| crystal | symmetry | functional | unit-cell parameter a [angstrom] | b-axis lattice constant [angstrom] | c-axis length [angstrom] | crystal density [g/cm³] | mean nearest-neighbor separation [angstrom] | shortest interatomic distance d$_{min}$ [angstrom] |
|---|---|---|---|---|---|---|---|---|
| Al$_2$As$_2$GaP | Imm2, orthorhombic | PBE | 4.003 | 12.00 | 5.657 | 3.721 | 2.418 | 2.384 |